Compound & Symmetry & Theory & Result \\
\hline
LTO La2NiO4 & - & r²SCAN+U & me* along c 0.69 m_e; electron effective mass along the a axis 0.87 m_e; electron m* (∥ b) 1.8 m_e \\
Na2CaPaS4 & #10 & r2SCAN & electron m* (∥ b) 2.2 m_e; electron effective mass me* at 6° to [101] 4.0 m_e; electron effective mass me* at 6° to [10−1] 17 m_e \\
Rb2Cu2TiS4 & #132 & r2SCAN & ab-plane effective electron mass 0.99 m_e; me* along c 2.6 m_e \\
TlFePaO5 & #2 & r²SCAN+U & electron effective mass me* at 22° to [111] 0.99 m_e; electron effective mass me* at 8° to [1−11] 3.1 m_e; electron effective mass me* at 22° to [10−1] 4.3 m_e \\